DFT results

crystal, symmetry, system, method, surface energy per unit area [J/m^2]
BiGaO5Y2 (10-12) surface, "P-6m2, no. 187", -, r²SCAN, 1.0
Al2GaLiO5 (211) surface, "Ima2, no. 46", -, r²SCAN, 1.2
AsCa2Lu2NaS2Se2 (001) surface, "C2/m, no. 12", -, r2SCAN+rVV10, 0.7
La7Po8, Fm-3m, (100) surface, r2SCAN+rVV10, 0.5